{"compound": "CdGaAlSnP4", "space_group": "I-4", "method": "HSE", "energy of formation [eV per atom]": -0.4}
{"compound": "Mg4Ti3O10", "space_group": "P1", "method": "HSE", "net moment [μB per atom]": 0.0}
{"compound": "Ca5Au2Sb", "space_group": "I4/mcm", "method": "r²SCAN", "volume [Å³ per atom]": 29}
{"compound": "PbCdI4", "space_group": "I41/a", "system": "(103) facet", "method": "r²SCAN+rVV10", "ionization potential [eV]": 6.3}